First-principles data

LDA+SOC gives Ta4RuS8 (space group P-3m1) (-1.5% biaxial strain in the (0001) plane) a DOS near EF (about ±0.4 eV) of 0.522 states/eV per atom. AM05 gives NaLiZr4O8 (space group F-43m) a DOS near EF (about ±0.4 eV) of 0.262 states/eV per atom. DFT-r2SCAN predicts that ordered TiTa₀.₅Nb₀.₅Co₄ (space group R3m, no. 160) (+4.5% uniaxial deformation along [112̄0]) (remark: doubtful: the average over energy may be far from the value at the Fermi level itself, and can even change the other way) has a DOS near EF (about ±0.4 eV) of 1.294 states/eV per atom. DFT-PBEsol gives BaTaIr₆Si₄ (space group P6/mmm, no. 191) (remark: doubtful) a DOS near EF (about ±0.4 eV) of 0.558 states/eV per atom. PBE+D3(BJ) predicts that W2MoReTe8 (space group Pm) (+0.8% biaxial strain in the (001) plane) has a DOS near EF (about ±0.4 eV) of 0.410 states/eV per atom, an E_strain of 1.276 meV per atom and a direction-averaged in-plane stress σip (positive for tension) of 1.082 GPa. r²SCAN+rVV10 predicts that NbMo3Se2Te6 (space group Cm) (remark: doubtful) has a DOS near EF (about ±0.4 eV) of 0.307 states/eV per atom. DFT-r2SCAN gives Hf3Ti5Si8 (space group Pmm2) (at 10 GPa) a DOS near EF (about ±0.4 eV) of 0.466 states/eV per atom. DFT-PBE predicts that Cr₇MoN₈ (space group Cm, no. 8) (+1.5% biaxial strain in (001), no Poisson relaxation) (remark: doubtful) has a DOS near EF (about ±0.4 eV) of 0.629 states/eV per atom, an E_strain of 7.050 meV per atom and a direction-averaged in-plane stress σip (positive for tension) of 8.802 GPa. DFT-PBEsol gives Na₉Ga₄ (space group Cmcm, no. 63) (-1.5% (001) biaxial strain) (remark: doubtful) a DOS near EF (about ±0.4 eV) of 0.432 states/eV per atom. DFT-PBE predicts that Hf₅SnN₆ (space group C2/m, no. 12) has a DOS near EF (about ±0.4 eV) of 0.282 states/eV per atom. PBE+D3(BJ) gives HfTi4Se10 (space group P-3m1) (at 1.5 GPa) a DOS near EF (about ±0.4 eV) of 0.297 states/eV per atom. DFT-PBE gives ordered Ni₂Ge₀.₅Si₀.₅ (space group Pmmn, no. 59) a DOS near EF (about ±0.4 eV) of 0.545 states/eV per atom. PBE+D3(BJ) gives WTiSe₄ (space group P3̄m1, no. 164) a DOS near EF (about ±0.4 eV) of 0.278 states/eV per atom. DFT-PBEsol predicts that GeBiInTe₄ (space group P2, no. 3) has a DOS near EF (about ±0.4 eV) of 0.232 states/eV per atom. PW91 predicts that Sc₂Pt₃Si₂ (space group Pbam, no. 55) (+2.25% (010) biaxial strain) has a DOS near EF (about ±0.4 eV) of 0.281 states/eV per atom. DFT-PBEsol gives Na4Cr4PAs3 (space group Pmm2) a DOS near EF (about ±0.4 eV) of 0.512 states/eV per atom, a spin polarisation in the vicinity of the Fermi level of -12.05 % and a largest local magnetic moment (spin contribution) of 2.057 Bohr magnetons.